Within OFR2, Mn3 Sn1 (Fm-3m, no. 225) (uniaxial strain ∥ [001]: -4.5%) (remark: not the ground state; doubtful) is found to have a strain energy E_s of 1.162 meV atom⁻¹ and a uniaxial stress σ (positive in tension) of -1.047 GPa.

Ni3 Rh1 Ru4 (P2/m, no. 10) was studied in r²SCAN+rVV10, where its volume equals 12.5 Å3/atom.

Br1 Cl1 Cs6 O2 (Cmmm, no. 65) was studied in DD-PBE0, where its calculated E_g equals 2.86 eV.

Within HSE06, rubidium dichloroiodate (P63/mmc, no. 194) is found to have a calculated E_g of 3.50 eV.

Pb3 Rb2 Te5 (C2/m, no. 12) was studied in GGA-PBEsol, where its Hill-averaged shear modulus G_H equals 7.85 GPa, its Hill Young's modulus E_H equals 20.54 GPa, its Poisson's ratio (Voigt–Reuss–Hill average) equals 0.308, its speed of sound (longitudinal, polycrystalline) equals 2.156 km s⁻¹, its polycrystalline transverse sound velocity equals 1.135 km s⁻¹ and its Debye temperature from elastic wave velocities equals 111.5 K.

Ba1 In2 Sr1 (R3m, no. 160) was studied in GGA-PBEsol, where its calculated E_g equals 0.00 eV.

Hf1 O8 Ti2 V1 (C222, no. 21) was studied in r²SCAN, where its maximum distance from V to its first-shell neighbors equals 1.965 Å.

Cd1 Pt2 Sc1 (P4/mmm, no. 123) (lattice fixed to that of ScPt2Zn) was studied in LDA, where its N(E) within ~0.2 eV of E_F equals 0.261 states/eV per atom and its average electron speed at the Fermi level equals 7.582 10⁵ m/s.

Br2 O6 Sr1 (C2/c, no. 15) was studied in HSE06, where its Debye temperature from elastic wave velocities equals 266.5 K.

Within PET-OMAD-S (machine-learned potential), K2PdS2 (Pbam) is found to have a volume of 23.9 Å3/atom.

Within PBEsol+SOC, Al2 Ca2 Zn5 (P4/mmm, no. 123) (lattice fixed to that of Ca2Ag5Al2) (remark: doubtful) is found to have a N(E) within ~0.2 eV of E_F of 0.424 states/eV per atom.

Fe5 Ni1 Pd1 Pt1 (Amm2, no. 38) ((001) plane strained biaxially by -0.5%) was studied in GGA-PBEsol, where its net magnetization equals 1.82 μB/atom.